First-principles data

Formula	Space group	Method	Formation energy from the elements [eV per atom]	expt.
Ir3Si (iridium silicide)	#140	r2SCAN	-0.4	formation enthalpy -36.7 kcal/mol (298 K)
Ta-Ru compound Ta5Ru3	#123	MACE-MPA-0 (machine-learned potential)	-0.3	-